Calculated properties

At the HISS level, Mo_i in monoclinic HfO2 [P2_1/c] (spin state with total moment 2 μB for defect charge +2 and 1 μB for defect charge +1, metastable form of the defect at charge +1) shows a mass-weighted displacement ΔQ between the charge states (+2/+1) of 2.24 amu^½ Å and a largest displacement of an atom between the charge states (+2/+1) of 0.09 Å.